Simulation summary

| Crystal | Symmetry | System | Functional | Remark | Result |
|---|---|---|---|---|---|
| a Ga vacancy with added H near the interface of pseudomorphic Al0.25Ga0.75N on GaN(0001) | - | 4.2 Å into the Al0.25Ga0.75N from interface 1, the Ga face, (0001), of GaN against Al0.25Ga0.75N | HISS | one site in one model; not checked against measurements | passivation reaction energy relative to H2 molecules, with the Fermi level at GaN midgap (negative if exothermic) -2.75 eV |
| H/Ge(110) surface, H-covered everywhere but the reaction site | - | reaction I* + H* → HI(g) (recombinative desorption) at two top atoms that face each other across a trough (Ge-I and Ge-H), 1.36 nm² surface cell | r2SCAN+rVV10 | this method missed its lab check on barriers; no saddle was found | E_a 2.66 eV |
| cubic diamond (carbon) | - | Be_C–Mg_C center, defect charge 0, total spin 1, approximate point group C3v | DD-PBE0 on HSE06 geometries | - | net spin magnetization summed over all Be sites 0.01 electrons; net spin magnetization summed over all C sites 1.90 electrons; net spin magnetization summed over all Mg sites 0.10 electrons |
| wurtzite ZnO | P63mc | As on Zn's site, net spin 1 μB at charge +2 and 0 μB at charge +1 | r²SCAN | one charge is never the lowest (negative U); one vibration describes it poorly; from an extrapolated curve; such values missed their lab check | Huang–Rhys factor S for relaxation in charge state +2 from the geometry of charge state +1 29; Huang–Rhys factor S for relaxation in charge state +1 from the geometry of charge state +2 36 |
| first transition state for oxidising the Si-Si bond of the cluster Si(SiH3)(OH)2-SiH3 (modelling silicon) with HO2⁻ in water | - | no further explicit waters, etchant at 1 mol/L, multistep oxidation; at this point: Si-O forms and H transfer | B3LYP-D4/C-PCM | - | Si–Si distance to the leaving group 2.371 Å; magnitude of the unstable-mode frequency 111 cm^-1; forming Si–O bond distance 2.432 Å; angle θ between the incipient bond and the bond to the leaving group (LG) 177 deg |
| B-niobium pentoxide | - | Ir_Nb defect | HSE06 | spin-orbit coupling matters here, and is left out; less sure for a partly filled d or f shell; a charge may not be stable; the host's gap is unsure | (-1/-2) double acceptor level above the valence band 2.45 eV; (-1/-2) double acceptor level below the conduction band 1.64 eV |
| amorphous Ga2O3 | - | reaction Ga-O + HBr → Ga-Br + H-O of one molecule with one Ga-O bond, at one 1.84 Å bond picked as typical, with the attacked Ga bonded to 4 O, and the leaving O to 3 Ga at angles of 114° and 114° to the bond | r2SCAN+rVV10 | this method missed its lab check on reaction energies; a learned potential made the glass; other bonds change too; the search is unsure in glasses with a metal; the molecule falls apart with no barrier; the attacked bond doesn't fully break; includes a lasting rearrangement of the glass | Gibbs energy of reaction Δ_rG (25 °C, all partial pressures 1 bar) 1.91 eV; Gibbs energy of reaction Δ_rG (400 °C, all partial pressures 1 bar) 2.55 eV; Gibbs energy of reaction Δ_rG (900 °C, all partial pressures 1 bar) 3.38 eV |
| product complex of the gas-phase abstraction TaH3Cp2 + F → TaH2Cp2 + HF | - | spin-1/2 state | ωB97X-D3(BJ) | - | Ta–H distance (bond broken in the reaction) 2.68 Å; Ta–H Mayer BO (bond cleaved in the reaction) 0.08; distance between the F and H atoms that become bonded in the reaction 0.96 Å; F-H Mayer bond order (bond formed by the reaction) 0.85 |
| InGaZnO4 | P2/m | W on In's site next to a vacancy of Ga, Ga and Zn ordered in rows, charge -1, spin 1/2, on the In site with 6 O at a mean 2.19 Å, about C1 symmetry, nucleus: O with 1 W at 2.00 Å, 1 Ga at 2.09 Å and 2 In at 2.27 to 2.31 Å, 2.0 Å from the atom with the most spin | HSE06 | sensitive to the k-mesh | principal component of A(¹⁷O) with the smallest absolute value 5.54 MHz; ¹⁷O principal hyperfine coupling constant (middle by magnitude) 6.00 MHz; ¹⁷O principal hyperfine coupling constant (largest in magnitude) -11.7 MHz; core-polarisation term of the isotropic ¹⁷O HFCC 2.27 MHz |
| TiN(001)/m-HfO2(010)/TiN(001) stack | - | O atom (bonded to 4 Hf at 2.09 to 2.48 Å; 2.5 Å from the defect's centre; 4.2 Å into the monoclinic HfO2(010) from the electrode's outer plane) at an O vacancy (4.4 Å into the monoclinic HfO2(010) from the electrode's outer plane) in a stack | LAK ΔSCF on r2SCAN geometries | atoms' shifts narrowly missed their lab check; one small model of the interface; the stack has a lower, rebuilt form; the oxide's binding energies are probably too high | O 1s BE (vs. E_F, calibrated to one measured line) 531.64 eV |
| a-Ta72Si18C10 | - | melted and then quenched | r2SCAN on PBEsol geometries | a learned potential made the glass | approximate fraction of the projected DOS at the Fermi energy on Ta atoms 97 %; approximate fraction of the projected DOS at the Fermi energy on Si atoms 2 %; approximate fraction of the projected DOS at the Fermi energy on C atoms 1 % |
| monoclinic zirconia | P21/c | Nb_Zr–F_i center, charge +1, spin 1/2, about C1 symmetry, nucleus: Zr with 7 O at 2.05 to 2.28 Å, 4.27 Å from the atom with the most spin | PBEsol on HSE06 geometries | a lower, rearranged state exists; the isotropic part is numerically unsure by about 3 MHz; the isotropic part lacks core polarization | ⁹¹Zr Fermi contact term A_iso -8.94 MHz |
| wurtzite gallium nitride | P63mc | Pt_i defect, charge +3, spin 1/2, about C1 symmetry, nucleus: Ga with 4 N at 1.82 to 2.08 Å and 1 Pt at 2.40 Å, 2.4 Å from the atom with the most spin | DD-PBE0 on HSE06 geometries | this charge is never the stable one; the isotropic part lacks core polarization | isotropic hyperfine parameter a(⁶⁹Ga) -29.7 MHz; b(⁶⁹Ga) (axial hf term, A∥ = a + 2b) 1.27 MHz |
| α-quartz SiO2(0001) (9.7 geminal silanols nm⁻²) | - | band of the symmetric Hf-Cl stretch of Cl bonded to Hf (one mode per cell) at the reacting site after the step O-H* + HfCl4 → O-HfCl3* + HCl, cell area 1.4 nm² | PBEsol | not checked against measurements; the product may have lower forms; less sure, as it couples to atoms that were held | surface-normal component of the infrared intensity per cell 11 km/mol |
| dissociation of adsorbed Ni(C2H5)Cl into Ni(C2H4)Cl* and H* on Al-terminated Ni2Al3(10-11) | - | - | harmonic transition-state theory on rev-vdW-DF2 | this method missed its lab check on barriers; a bond is so stretched that an adsorbate may be little more than its pieces; the barrier may be too low, as DFT didn't follow the whole path | log₁₀(k_−1/s⁻¹), reverse step, per site with θ = 1 for each reacting adsorbate, T = 300 °C 8.6 |
| five-coordinate site of GaF3(01-12) | - | ligand transfer F* + SOCl2 → Cl* + SOFCl, which hands Cl to a top Ga atom (originally bonded to 5 F), 2.01 nm² surface cell | r2SCAN+rVV10 | - | Bader charge on the reacting Ga atom in the transition state 2.12 e; Bader charge on the reacting F atom in the transition state -0.70 e; Bader charge on the reacting S atom in the transition state 1.99 e; Bader charge on the reacting Cl atom in the transition state -0.57 e |
| gaseous InCl(OH)2 | - | name: chlorodihydroxoindium | binary-encounter-Bethe (BEB) theory on G0W0 levels//ωB97X-D3(BJ) | this method missed its lab check | σ_max (total electron-impact ionization) 11.3 Å² |
| amorphous Ta72Ti18N10 | - | melt-quenched | r2SCAN on PBEsol geometries | a learned potential made the glass | approximate fraction of the projected DOS at the Fermi energy on Ta atoms 78 %; approximate fraction of the projected DOS at the Fermi energy on Ti atoms 22 %; approximate fraction of the projected DOS at the Fermi energy on N atoms 1 % |
| gas-phase reaction of CoH(PF3)3 with SiH4 giving the oxidative-addition product CoH2(SiH3)(PF3)3 | - | - | PBE0-D3(BJ)//ωB97X-D3(BJ) | the same calculation in ωB97M-V missed its lab check on transition metals' reaction enthalpies | enthalpy change of the reaction at 298 K -121.7 kJ mol⁻¹ |
| indium gallium oxide (amorphous, 1 In per 2 Ga) | - | O atom (bonded to 1 In and 2 Ga; 2.92 Å from the defect) at an O vacancy (charge +2; the missing O was bonded to 2 In and 2 Ga; nearest metals Ga at 2.3 Å, In at 2.4 Å, Ga at 2.4 Å, In at 2.4 Å and Ga at 3.3 Å) | r²SCAN | such values missed their lab check; a learned potential made the glass | electric quadrupole coupling constant C_Q of the O-17 nucleus 5.36 MHz; asymmetry parameter of the nuclear quadrupole interaction 0.44 |
| Mo/o-Hf0.5Zr0.5O2/Mo stack in short circuit ((001)-oriented Pca2_1 film, (110)-oriented metal) | - | 8 cation planes thick, ordered alloy, bcc Mo strained to fit the film, abrupt single-domain model, polarization counted from cubic fluorite, with Ti in place of all the outermost cations at its top interface, polarized toward the top interface | LDA on r2SCAN+rVV10 geometries | not checked against measurements | E_⊥ in the film (normal to the film plane, negative if opposing P) 2.9 MV/cm |
| bixbyite-phase Y2O3 (111) surface after fluorination (3.1 × 10¹⁴ bridging F atoms/cm²) | - | surface Y atom (bonded to 5 O, and to 2 O of the adsorbate; 1.4 Å below the adsorbate-free surface's top heavy atom) beside reacted acetylacetone (enol) (split into C5H7O2 (on Y) and H (on O)), coverage 0.52 × 10¹⁴ cm⁻² | HSE06 ΔSCF on r2SCAN+rVV10 geometries | its lab check passed, but had no case like this; its calibration, in a metal, may not carry over; other products may be lower; less sure for a transition metal in a compound | Y 3d5/2 core ionization energy (relative to the vacuum level of the surface with no adsorbate, calibrated using one experimental peak) 161.55 eV |
| monoclinic hafnium oxide | P21/c | S_O–v_O center, charge +1, spin 1/2, on the O site with 3 Hf at a mean 2.08 Å and the O site with 3 Hf at a mean 2.08 Å, about C1 symmetry, nucleus: Hf with 6 O at 2.04 to 2.22 Å, with the most spin | HSE06 | - | net spin within the atom's Voronoi cell 0.229 electrons; N_s↑ − N_s↓ in the atom's PAW sphere 0.003 electrons; integrated p spin density inside the atomic PAW sphere 0.007 electrons; d-orbital spin population in the atom's PAW sphere 0.111 electrons |
| orthorhombic Ni2Si (dinickel silicide) | Pnma | Ga_i diffusion, b is the shortest and c the longest lattice vector | RPBE on r2SCAN geometries | not checked against measurements | ΔE (true interstitial − most stable form, on a host atom's site) 0.89 eV |
| gaseous GeH2(AsH3) | - | name: (arsine)dihydridogermanium | binary-encounter-Bethe (BEB) theory on G0W0 levels//ωB97X-D3(BJ) | not checked against measurements | electron-impact total ionization cross section (TICS) at 70 eV 10.6 Å²; electron-impact total ionization cross section (TICS) at 100 eV 9.59 Å²; electron-impact total ionization cross section (TICS) at 200 eV 6.87 Å²; electron-impact total ionization cross section (TICS) at 500 eV 3.72 Å²; electron-impact total ionization cross section (TICS) at 1000 eV 2.18 Å² |
| ZrO2:(Sc,H) in the polar Pca2₁ phase, 3.12% cation-site Sc and 1.56% anion-site H | - | fully relaxed, one Zr31ScO63H special quasirandom structure (SQS), single-domain, x_1 along the long axis and x_3 along P, with P referenced to fluorite | r²SCAN | not checked against measurements | elastic modulus C11 353 GPa; elastic modulus C22 382 GPa; elastic modulus C33 379 GPa; elastic modulus C23 125 GPa; elastic modulus C13 102 GPa; elastic modulus C12 135 GPa |
| clean AlN(10-10) slab | - | band of the symmetric N-C stretch of CH3 bonded to N (the higher in wavenumber of 2 such; 3 modes per cell) at the reacting site after the step Hf(NMe2)4 → Hf(NMe2)3* + NMe2*, cell area 0.9 nm² | HSE06-D3(BJ) | the product may have lower forms | intensity-weighted average harmonic wavenumber 977 cm^-1 |
| Si–Si bond scission in SiH3-SiH3 (Si cluster model) by aqueous HF2⁻ | - | 1 M etchant, 4 more waters treated explicitly, associative channel | ωB97M-V/SMD//B3LYP-D4 | this method missed its lab check | gas-phase electronic contribution to the activation free energy at 25 °C 30.1 kJ mol⁻¹; continuum solvation contribution to the Gibbs energy of activation at 25 °C 28.5 kJ mol⁻¹; ZPE correction to the activation free energy at 25 °C -5.8 kJ mol⁻¹; thermal enthalpy part of the Gibbs energy barrier at 25 °C 0.9 kJ mol⁻¹; −TΔS‡ at 25 °C 43.2 kJ mol⁻¹ |
| Mn interstitial in a-Si3N4 | - | q = +2, midgap Fermi level, mean over the most stable site in each supercell | HSE06 on r2SCAN geometries | not checked against measurements; a learned potential made the glass; the guest binds to a flaw of the glass in some cells; the glass settled further in some cells | solution energy relative to an isolated Mn atom -2.47 eV |
| bixbyite indium oxide | - | N_O–Zr_In center, charge 0, C1 symmetry, local vibrational mode: the only one | r²SCAN | - | fractional contribution of the defect's nitrogen atom to the kinetic energy of the mode 0.72; angle between ⟨110⟩ and the displacement of the defect N atom 8 deg |
| cubic Zn3MgSe4 | P-43m | Pd_Zn defect, ordered phase of the alloy | HSE06 | - | d_min(Pd–Se), q = +1 2.47 Å; Pd off-site displacement, q = +1 0.01 Å; d_min(Pd–Se), q = 0 2.49 Å; Pd off-site displacement, q = 0 0.15 Å; d_min(Pd–Se), q = -1 2.50 Å; Pd off-site displacement, q = -1 0.15 Å |
| amorphous 2:1:3 indium-gallium-zinc oxide | - | O atom (of a hydroxyl; neighbours Zn at 2.12 Å (which has 4 O), In at 2.24 Å (6 O), In at 2.26 Å (5 O); H at 1.006 Å; 1.01 Å from the defect) at interstitial H (charge -1; as a hydroxyl; nearest metals Zn at 2.6 Å, Zn at 2.6 Å, In at 2.6 Å, In at 2.8 Å and In at 2.8 Å) | r2SCAN ΔSCF | a learned potential made the glass; it may ionize in a larger cell; metals trap two of the electrons, and in HSE06 such forms are almost never as stable as charge +1; includes a lasting rearrangement of the glass; without the cell's charged background, about 0.2 eV higher per unit of positive charge | O 1s chemical shift in binding energy, referenced to the average of all O sites in the defect-free film 0.66 eV |